antiperovskite Y₃SnC; r²SCAN; avg. on-site spring constant k of Y: 123 N/m; avg. on-site spring constant k of Sn: 70 N/m; avg. on-site spring constant k of C: 140 N/m
BaSr4Te5 (I4/mmm); r2SCAN+rVV10; avg. on-site spring constant k of Ba: 79 N/m; avg. on-site spring constant k of Sr: 57 N/m; avg. on-site spring constant k of Te: 64 N/m
tetragonal Ti₂Ni₂SnSb (No. 122); r²SCAN; avg. on-site spring constant k of Ti: 133 N/m; avg. on-site spring constant k of Ni: 139 N/m; avg. on-site spring constant k of Sn: 178 N/m; avg. on-site spring constant k of Sb: 185 N/m
monoclinic AgPd(SO₄)₂ (No. 12); r²SCAN; avg. on-site spring constant k of Ag: 54 N/m; avg. on-site spring constant k of Pd: 334 N/m; avg. on-site spring constant k of S: 1090 N/m; avg. on-site spring constant k of O: 336 N/m
monoclinic Li₂CrCl₄ (No. 12); r2SCAN+U; avg. on-site spring constant k of Li: 22 N/m; avg. on-site spring constant k of Cr: 136 N/m; avg. on-site spring constant k of Cl: 65 N/m
hexagonal manganese monoarsenide; r²SCAN; avg. on-site spring constant k of Mn: 107 N/m; avg. on-site spring constant k of As: 111 N/m
orthorhombic CuAsTe₃ (No. 36); r2SCAN+rVV10; avg. on-site spring constant k of Cu: 78 N/m; avg. on-site spring constant k of As: 55 N/m; avg. on-site spring constant k of Te: 95 N/m
hexagonal Al₇C₃N₃ (No. 186); r²SCAN; avg. on-site spring constant k of Al: 284 N/m; avg. on-site spring constant k of C: 341 N/m; avg. on-site spring constant k of N: 277 N/m
hexagonal LaAuIn (No. 189); r²SCAN; avg. on-site spring constant k of La: 83 N/m; avg. on-site spring constant k of Au: 69 N/m; avg. on-site spring constant k of In: 78 N/m
Ca6SnO8 (Fm-3m); r²SCAN; avg. on-site spring constant k of Ca: 146 N/m; avg. on-site spring constant k of Sn: 409 N/m; avg. on-site spring constant k of O: 146 N/m
hexagonal Hf₂N₂S (No. 194); r²SCAN; avg. on-site spring constant k of Hf: 311 N/m; avg. on-site spring constant k of N: 275 N/m; avg. on-site spring constant k of S: 133 N/m
tetragonal CrSnMoO₆ (No. 102); r2SCAN+U; avg. on-site spring constant k of Cr: 344 N/m; avg. on-site spring constant k of Sn: 403 N/m; avg. on-site spring constant k of Mo: 483 N/m; avg. on-site spring constant k of O: 239 N/m
Bi3CoO7 (Ama2); r2SCAN+U; avg. on-site spring constant k of Bi: 242 N/m; avg. on-site spring constant k of Co: 360 N/m; avg. on-site spring constant k of O: 159 N/m
rhombohedral Sc₃VO₆ (No. 148); r2SCAN+U; avg. on-site spring constant k of Sc: 254 N/m; avg. on-site spring constant k of V: 327 N/m; avg. on-site spring constant k of O: 192 N/m
CuMn2(PO4)2 (P-1); r2SCAN+U; avg. on-site spring constant k of Cu: 220 N/m; avg. on-site spring constant k of Mn: 144 N/m; avg. on-site spring constant k of P: 977 N/m; avg. on-site spring constant k of O: 334 N/m
triclinic CuCd₂(PO₄)₂ (No. 2); r²SCAN; avg. on-site spring constant k of Cu: 237 N/m; avg. on-site spring constant k of Cd: 136 N/m; avg. on-site spring constant k of P: 969 N/m; avg. on-site spring constant k of O: 334 N/m
monoclinic Ca₃Ga₂N₄ (No. 15); r²SCAN; avg. on-site spring constant k of Ca: 124 N/m; avg. on-site spring constant k of Ga: 275 N/m; avg. on-site spring constant k of N: 185 N/m
hexagonal Nd₃BeCrS₇ (No. 173); r²SCAN; avg. on-site spring constant k of Nd: 125 N/m; avg. on-site spring constant k of Be: 122 N/m; avg. on-site spring constant k of Cr: 177 N/m; avg. on-site spring constant k of S: 120 N/m
rhombohedral erbium oxide fluoride; r²SCAN; avg. on-site spring constant k of Er: 251 N/m; avg. on-site spring constant k of O: 204 N/m; avg. on-site spring constant k of F: 107 N/m
orthorhombic Ca₃Ga₄O₉ (No. 35); r²SCAN; avg. on-site spring constant k of Ca: 123 N/m; avg. on-site spring constant k of Ga: 384 N/m; avg. on-site spring constant k of O: 224 N/m
Sr2ScTaO6 (P21/c); r²SCAN; avg. on-site spring constant k of Sr: 104 N/m; avg. on-site spring constant k of Sc: 266 N/m; avg. on-site spring constant k of Ta: 496 N/m; avg. on-site spring constant k of O: 187 N/m
CrAu4 (I4/m); r²SCAN; avg. on-site spring constant k of Cr: 87 N/m; avg. on-site spring constant k of Au: 104 N/m
monoclinic LaAs₂P (No. 6); r²SCAN; avg. on-site spring constant k of La: 123 N/m; avg. on-site spring constant k of As: 108 N/m; avg. on-site spring constant k of P: 127 N/m
orthorhombic ruthenium monoboride (No. 71); r²SCAN; avg. on-site spring constant k of Ru: 326 N/m; avg. on-site spring constant k of B: 208 N/m
trigonal Ca₃TeS₂ (No. 164); r2SCAN+rVV10; avg. on-site spring constant k of Ca: 81 N/m; avg. on-site spring constant k of Te: 97 N/m; avg. on-site spring constant k of S: 83 N/m
LaSn2 (Cmmm); r²SCAN; avg. on-site spring constant k of La: 100 N/m; avg. on-site spring constant k of Sn: 65 N/m
HfTiO4 (P21212); r²SCAN; avg. on-site spring constant k of Hf: 373 N/m; avg. on-site spring constant k of Ti: 297 N/m; avg. on-site spring constant k of O: 213 N/m
tetragonal LuAu₂ (No. 139); r²SCAN; avg. on-site spring constant k of Lu: 133 N/m; avg. on-site spring constant k of Au: 83 N/m
Ge2O3F2 (P-1); r²SCAN; avg. on-site spring constant k of Ge: 449 N/m; avg. on-site spring constant k of O: 311 N/m; avg. on-site spring constant k of F: 146 N/m
triclinic KNaCuSi₄O₁₀ (No. 2); r²SCAN; avg. on-site spring constant k of K: 41 N/m; avg. on-site spring constant k of Na: 39 N/m; avg. on-site spring constant k of Cu: 205 N/m; avg. on-site spring constant k of Si: 770 N/m; avg. on-site spring constant k of O: 357 N/m
tetragonal Ba₄Ga₂Te₂S₅ (No. 127); r2SCAN+rVV10; avg. on-site spring constant k of Ba: 69 N/m; avg. on-site spring constant k of Ga: 157 N/m; avg. on-site spring constant k of Te: 96 N/m; avg. on-site spring constant k of S: 96 N/m
monoclinic dialuminum triselenide (No. 9); r²SCAN; avg. on-site spring constant k of Al: 170 N/m; avg. on-site spring constant k of Se: 136 N/m